At the r2SCAN+SOC level, the (11-20) facet of Pt<sub>2</sub>SrSi (space group P6<sub>2</sub>22) (7.2 Å slab) (remark: doubtful: it includes the strain energy of another functional's geometry) shows an E<sub>surf</sub> of 1.45 J m⁻².

According to DFT (PBEsol), platinum digermanide (space group P2<sub>1</sub>/c) has a density of electronic states g(E) within roughly 0.4 eV on either side of the Fermi level of 0.402 states/eV per atom.